Simulation summary

1. InGaTe2 (I4/mcm), at 4 GPa, started as I4/mcm: SCAN (remark: doubtful: it includes the strain energy of another functional's geometry) enthalpy relative to the I222 structure -53.98 meV/atom